DFT results

Li4CaIn8 in I4/mmm | DFT (r2SCAN) | unscreened plasma energy of free electrons: 4.93 eV | least unscreened plasma energy over polarisations: 4.28 eV | lowest plasmon: 11.32 eV | plasmonic quality −ε1/ε2 at 633 nm: 0.71 | sunlight absorbed by an opaque piece: 25 % | daylight through a 10 nm film: 18 %
Ni3Ga2S2 in R-3m | DFT (r2SCAN) | reflectance (450 nm): 41 % | reflectance (550 nm): 43 % | reflectance (633 nm): 45 % | reflectance (650 nm): 45 %
Y2Au3Zn6 in P-62m | DFT (r2SCAN) | reflectance (450 nm): 64 % | reflectance (550 nm): 72 % | reflectance (633 nm): 76 % | reflectance (650 nm): 76 %
NiRhIr6 in P4/mmm | DFT (r2SCAN) | mean Bader basin volume (Ni): 9.5 Å³ | mean Bader basin volume (Rh): 12.5 Å³ | mean Bader basin volume (Ir): 14.7 Å³
RbK2Zn2F7 in I4/mmm | r2SCAN + SOC | valence spin splitting: 0.00 meV | valence spin splitting coefficient α: 0.00 eV Å | conduction spin splitting: 0.00 meV | conduction spin splitting coefficient α: 0.00 eV Å
C24H24Cl2N8O4Pt in P-1 | r2SCAN+rVV10 | nearest neighbours (N–H): 1.01 Å | nearest neighbours (C–H): 1.08 Å | nearest neighbours (C–O): 1.24 Å | nearest neighbours (C–N): 1.33 Å | nearest neighbours (C–C): 1.38 Å | nearest neighbours (Pt–N): 2.02 Å
RbSrBeCl5 in C2/c | r2SCAN+rVV10 shifted to the HSE06 gap | onset of direct absorption at 1 per μm: 6.97 eV | calculated onset above band gap: 0.19 eV | onset of direct absorption at 10 per μm: 7.59 eV | direct absorption at 589 nm: 0.00 per μm | efficiency of an ideal solar cell 0.5 μm thick by direct absorption: 0.0 %
K2CuAuBr6 in I4/mmm | r2SCAN+rVV10 shifted to the HSE06 gap | refractive index at 589 nm (across c): 0.88 | refractive index at 589 nm (along c): 2.73
Tl2Mn3Te6 in C2/m | r2SCAN+rVV10 | plasma frequency: 2.84 eV | rms Fermi velocity: 4.82 ×10⁵ m/s | resistivity times mean free path: 31.5 ×10⁻¹⁶ Ω m² | lowest plasma frequency: 2.61 eV | highest plasma frequency: 3.06 eV | resistivity times mean free path along best axis: 28.3 ×10⁻¹⁶ Ω m²
Ta4Ge2C in Pbam | DFT (r2SCAN) | volume: 16 Å³/atom
RhAl6 in Cmcm | DFT (r2SCAN) | absorption of a small sphere in water (400 to 700 nm): 8.8 μm²/μm³ | absorption of a small sphere in water (700 to 1350 nm): 2.9 μm²/μm³
Ti4In2BN in P-3m1 | DFT (r2SCAN) | elastic constant (C11): 251 GPa | elastic constant (C12): 85.3 GPa | elastic constant (C13): 60.0 GPa | elastic constant (C33): 250 GPa | elastic constant (C44): 88.1 GPa | elastic constant (C14): -0.5 GPa